Simulation summary

A Pb-for-Au substitution (PbAu) in TiAu4 [C2/m] (1 in 24) was studied in r2SCAN meta-GGA, where its lattice parameter a equals 9.215 Å, its cell parameter along the b axis equals 4.090 Å, its c equals 6.501 Å, its ⟨d⟩ from the doped site to its 12 NNs equals 2.976 Å and its atomic volume change ΔΩ/Ω0 equals 2.075 %.
Within PBEsol+DMFT, a neutral Hf-on-Ru antisite (HfRu) in HfRuFeGa [F-43m] (32-atom cell) is found to have a long-time d-shell moment in the paramagnet (maximum over sites) of 0.769 μB and a highest instantaneous on-site magnetic moment of the d electrons of 1.874 μB.
Within r2SCAN meta-GGA, the neutral W self-interstitial (W_i) in Ba2WInO6 [Fm-3m] (30-atom cell, from the pure elements) is found to have an energy of formation of 8.5 eV.
The (110) facet of PdCrO4 [I4_1md] (8.9 Å film) was studied in DFT (PBEsol), where its surface formation energy equals 0.6 J m-2.